Within DD-r2SCANH with spin-orbit coupling, ordered TlSe0.5S0.5 (space group #69) is found to have a calculated Eg of 1.00 eV.

Within r2SCAN, ZnBa3O4 (space group #62) is found to have a cell volume per atom of 17.8 A^3/atom.